{"formula": "low-density non-crystalline InGaZnO4 (mass density 5.24 g/cm³)", "case": "Ga atom (neighbours O at 1.83, 1.84 and 1.89 Å; nearest metal Zn at 2.99 Å; 1.81 Å from the defect) with the most spin in its sphere at an O vacancy (charge +1; the missing O was bonded to 1 In, 2 Ga and 1 Zn; nearest metals Ga at 1.8 Å, Ga at 1.9 Å, In at 2.7 Å, Zn at 2.9 Å and Zn at 3.7 Å)", "xc": "LAK on r2SCAN geometries", "remark": "a learned potential made the glass; this form is never the stable one in HSE06", "net s spin on the atom (in its PAW sphere) [electrons]": 0.095, "net p spin on the atom (in its PAW sphere) [electrons]": 0.103, "net d spin on the atom (in its PAW sphere) [electrons]": 0.003}